Task: estimate the r²SCAN+rVV10 result for tetragonal Eu(OH)Br·2H₂O (P4/nmm).
Answer: magnetic moment 0.7 μB/atom

Q: What does r²SCAN+rVV10 give for CaScBi (I4/mmm)?
A: The unscreened plasma energy of free electrons is 2.27 eV, the least unscreened plasma energy over polarisations is 1.06 eV, the lowest plasmon is 12.71 eV, the sunlight absorbed by an opaque piece is 64 %, the daylight through a 10 nm film is 43 % and the width of hyperbolic range is 0.08 eV.